a-SiO₂ with a surface OH coverage of 4.1 per nm², reaction O-H* + Hf(NMe2)4 → O-Hf(NMe2)3* + HNMe2 (Hf(NMe2)4 = tetrakis(dimethylamido)hafnium) at a full inhibitor layer of butanoic acid (bound by nPrCOOH + OH* → C4H7O2* + H2O; 3.4 per nm²), cell footprint 1.45 nm² by optB88-vdW//r2SCAN+rVV10 (remark: not checked against measurements; an unconfirmed saddle; one patch of a glass that a learned potential made; the slab has a lower form) => saddle-point energy relative to the isolated reactants 0.11 eV, activation energy Ea referenced to the adsorbed state 1.29 eV